Task: estimate the DFT-LDA result for SiSn (F-43m, #216).
Answer: relative energy vs. the I-4m2 polymorph -128.2 meV per atom

Task: estimate the r2SCAN+D4 result for AlB5Sb6 (P-6m2) (remark: doubtful).
Answer: density of states within about 0.4 eV of the Fermi energy 0.285 states/eV per atom